DFT results

## S₄Se₃TeTi₄, two-dimensional structure
PBE results
remark: doubtful: it includes the strain energy of another functional's geometry
mixing enthalpy ΔH_mix with respect to TiSSe and TiSTe in the same 2D structure: -0.175 meV/atom